low-density amorphous structure of InGaZnO₄ at 4.75 grams per cubic centimetre, Zn atom (bonded to 4 O; 2.99 Å from the defect) at interstitial H (charge +1; as a hydroxyl; nearest metals In at 2.6 Å, In at 2.6 Å, Zn at 2.8 Å, In at 2.8 Å and Zn at 3.0 Å); DFT-r2SCAN (remark: such values missed their lab check; a learned potential made the glass); ⁶⁷Zn NMR quadrupolar coupling parameter C_Q 24.1 MHz; quadrupole asymmetry parameter η 0.52